r2SCAN+rVV10 predicts that Zn<sub>2</sub>Be<sub>8</sub>PoTe<sub>9</sub> (P1) has a formation enthalpy of -0.43 eV atom⁻¹.
r²SCAN gives the TcZn₃In₈Sn₄P₁₆(100) surface (P-4m2) a surface energy of 0.73 J/m².
r²SCAN gives SrHfP2 (R-3m) a bulk modulus B<sub>0</sub> of 83 GPa.
r²SCAN predicts that MgPd<sub>2</sub>Zn (I4/mmm) has an atomic volume of 14.7 A^3/atom.
LDA against the same mixture relaxed again predicts that Li<sub>2</sub>Sr<sub>3</sub>B<sub>26</sub> (Cmmm) (compare: mixture) has a LDA energy relative to the mixture of competing phases of 42 meV per atom.
r²SCAN predicts that Al5O3N3 (P31m) has a formation enthalpy of -2.35 eV atom⁻¹.
r²SCAN gives NaHf2TaAl10Si (P4/nmm) a formation enthalpy of -0.35 eV atom⁻¹.
r2SCAN+rVV10 gives the (100) surface plane of DyScS<sub>3</sub> (Pnma) a surface energy of 1.03 J/m².
In experiments on VB2 (P6/mmm), the work function is 3.88 eV (probably effective work function, type uncertain, thermionic emission). r²SCAN gives the (11-22) surface plane of hexagonal vanadium diboride a work function Φ of 4.69 eV.
r2SCAN+U predicts that the (110) surface of MoO3 (P212121) (remark: perhaps lowered by a distortion) has a surface energy of 0.41 J/m².
r2SCAN+rVV10 gives the (100) surface plane of antimony arsenide (P2<sub>1</sub>3) an IP of 4.52 eV.
r2SCAN+rVV10 gives Ca<sub>3</sub>Cd<sub>2</sub>O<sub>5</sub> (C2/m) a density of 5.31 g/cm^3, a decomposition energy (negative if stable) of -1 meV per atom and an E<sub>coh</sub> per atom of 4.86 eV atom⁻¹.
the study of adsorption in HSE06+D4 (starting from r2SCAN's structures) predicts that the (0001) surface plane of NaZr<sub>3</sub>O<sub>2</sub>N<sub>2</sub> (R-3m) has a CO adsorption energy (HSE06+D4) of -0.33 eV.
a learned potential, on slabs that it relaxed and DFT didn't predicts that copper selenophosphate (P-43m) has a Wulff-averaged surface energy from slabs optimized by a machine learning interatomic potential without DFT relaxation of 0.40 J/m², a fractional contribution of the dominant facet family to the Wulff surface area, using MLFF-relaxed rather than DFT-relaxed slabs of 72 %, a flatness of the Wulff construction from slabs optimized with a machine-learned interatomic potential and not with DFT of 1, an equilibrium crystal shape (ECS) elongation from MLFF-relaxed slabs without DFT relaxation of 1 and a sphericity of the equilibrium crystal shape from slabs relaxed with a machine-learning potential rather than DFT of 0.90.
r²SCAN gives the (0001) surface plane of ScIn<sub>3</sub>S<sub>6</sub> (R3) a surface energy of 0.27 J/m².
HSE06, as a correction to r2SCAN predicts that the (110) surface plane of pyrochlore lanthanum hafnate has an electron affinity χ calculated with HSE06 of 0.72 eV and an ionisation energy (IE) of the most stable crystal face calculated with HSE06 of 6.67 eV.